Computed values

## amorphous Al2O3 surface with an OH density of 7.2 nm⁻², MoCl5 adsorbed on a full inhibitor layer of acetylacetone (enol) (bound by Hacac + OH* → C5H7O2* + H2O; 3.6 per nm²), cell footprint 1.11 nm²
HSE06-D3(BJ)//r2SCAN+rVV10 results
remark: not checked against measurements; one patch of a glass that a learned potential made; the adsorbed precursor is ionized, so this holds only at about one per cell; the slab has a lower form
adsorption energy for molecular (undissociated) adsorption, negative if favourable: -0.97 eV